compound & system & method & remark & free energy of the pre-reaction complex with respect to the isolated reactants at 25 °C [kJ mol⁻¹] & Gibbs free energy difference ΔG at 25 °C of transition state 1 (Si-O formation accompanied by H transfer) with respect to the sum of the isolated reactants [kJ mol⁻¹] & Gibbs free energy at 25 °C of adduct intermediate Int1 referenced to the infinitely separated reactants [kJ mol⁻¹] & free energy of the second transition state (Si–Si bond breaking) with respect to the isolated reactants at 25 °C [kJ mol⁻¹] & Gibbs free energy of the second intermediate (bond cleaved, new group on the central atom) relative to the separated reactants at 25 °C [kJ mol⁻¹] & ΔG‡ for H transfer via TS3 measured from the separated reactants at 25 °C [kJ mol⁻¹] \\
\hline
wet-etch reaction in which aqueous OH⁻ breaks the Si-Si bond of silicon modeled as a SiH(OH)₂-SiH₃ cluster & 3 further explicit waters, etchant at 1 mol/L, associative path & DLPNO-CCSD(T)/CBS//B3LYP-D4 plus ωB97M-V/SMD solvation & this method missed its lab check & -9.0 & 34.2 & 5.7 & 15.9 & -21.5 & -13.8 \\